Simulation summary

DFT (PBEsol) gives CsRbMg2P2 (P4mm, #99) a direction-averaged hole mass mh (harmonic mean) of 0.734 m_e, a Hill-averaged shear modulus GH of 17.91 GPa, an isotropic Young's modulus in the Voigt–Reuss–Hill (VRH) scheme of 43.06 GPa, a c11 of 69.15 GPa and a c12 of 8.12 GPa.

hybrid DFT (HSE06) gives Si2CN4 (Aea2) (+2.4% uniaxial strain along [100]) a wavenumber of the lowest-lying optical phonon at the Brillouin zone centre (negative if imaginary) of 108.2 cm-1.

hybrid DFT (HSE06) predicts that Pd5Pt3Si4 (I-42m, #121) has a theoretical E_gap of 0.0 eV.

hybrid DFT (HSE06) gives CaCuAl6 (P4/mmm, #123) a wavenumber of the lowest-lying optical phonon at the Brillouin zone centre (negative if imaginary) of 98.72 cm-1.

DFT (PBEsol) predicts that CuZrP2 (P4/nmm, #129) has a V/N of 15 Å^3/atom.

hybrid DFT (HSE06) predicts that Ag4TiGeS6 (P1, #1) has a highest Gamma-point phonon wavenumber of the calculated cell of 458.2 cm-1 and an energy of mixing ΔE_mix (reference states: Ag2GeS3 and Ag2TiS3, both in space group Cc) of -3.388 meV atom⁻¹.

optB88-vdW predicts that Li2TeI6 (P-31m, #162) has a V/N of 36 Å^3/atom.

DFT (r2SCAN) gives alpha-PbO2-type SnO2 (biaxially strained by +2.4% in the (001) plane) a longest O–neighbour distance in the first coordination sphere of 2.146 Å and a strain component in the direction normal to (001) of -1.955 %.

DFT (PBEsol) gives Li2MgHgSb2 (P-4m2) a heat of formation of -0.4 eV per atom.

DFT (PBEsol) gives As2S5 (Fdd2) (remark: without LO-TO splitting) a highest optical phonon frequency at Γ of 499 cm-1.

DSH predicts that Ba2AlNbO6 (Fm-3m, #225) (+1.2% [111] uniaxial strain) has a theoretical E_gap of 5.5 eV.

PET-OMat-S+D3(BJ) (machine-learned potential) predicts that As2S2Se (R-3m, #166) (remark: without LO-TO splitting) has a highest optical phonon frequency at Γ of 305 cm-1.

HISS gives CsNa2InCl6 (R3, #146) a wavenumber of the lowest-lying optical phonon at the Brillouin zone centre (negative if imaginary) of 30.19 cm-1.

DFT (LDA) predicts that Lu2CS (P6_3/mmc, #194) has a DOS near EF (about ±0.2 eV) of 0.088 states/eV per atom.

DFT (PBEsol) gives Ba2SeS5 (C2, #5) (remark: doubtful) an average high-frequency dielectric constant of 5.862 and a n_avg (long-wavelength limit, mean over directions) of 2.421.

SCAN+rVV10 gives HfSi4C5 (P3m1, #156) an electron effective mass of 0.92 m_e.